Crystal; System; Functional; Remark; Bond dissociation energy at 0 K [eV]
the gas-phase dissociation ZrCl3(NMe2) → ZrCl3 + NMe2; -; r2SCAN-D4//ωB97X-D3(BJ); not checked against measurements; 3.69
the gas-phase dissociation AlH(OiPr) → AlH + OiPr; -; PBE0-D3(BJ)//ωB97X-D3(BJ); not checked against measurements; 3.46
gas-phase dissociation Hf(vinyl)4 → Hf(vinyl)3 + C2H3; -; r2SCAN-D4//ωB97X-D3(BJ); not checked against measurements; 3.46
reaction WO2F2(g) → WO2F(g) + F(g); -; ωB97M-V//ωB97X-D3(BJ); not checked against measurements; 6.02
the gas-phase dissociation ReO3Me → ReO3 + CH3; -; B2GP-PLYP-D3(BJ)//ωB97X-D3(BJ); not checked against measurements; 3.54
reaction CF3COOH(g) → CF2C(O)OH(g) + F(g); parent molecule: trifluoroacetic acid; CCSD(T)//ωB97X-D3(BJ); not checked against measurements; 5.11
gas-phase dissociation Ta(vinyl)F4 → Ta(vinyl)F3 + F; -; B2GP-PLYP-D3(BJ)//ωB97X-D3(BJ); not checked against measurements; 6.14
reaction RhClBr2(g) → RhBr2(g) + Cl(g); -; ωB97M-V//ωB97X-D3(BJ); "not checked against measurements; a ground state's spin is unsure"; 2.10
the gas-phase dissociation ZnEt2(py) → ZnEt2 + pyridine; py: pyridine; ωB97M-V//ωB97X-D3(BJ); not checked against measurements; 0.42
gas-phase dissociation RuCp(allyl)(CO) → Ru(allyl)(CO) + Cp; -; B2GP-PLYP-D3(BJ)//ωB97X-D3(BJ); not checked against measurements; 4.69
the gas-phase dissociation ZnH(NEtMe) → Zn(NEtMe) + H; -; B2GP-PLYP-D3(BJ)//ωB97X-D3(BJ); not checked against measurements; 3.41
gas-phase dissociation HfCp(OMe)2 → HfCp(OMe) + OCH3; -; B2GP-PLYP-D3(BJ)//ωB97X-D3(BJ); not checked against measurements; 5.14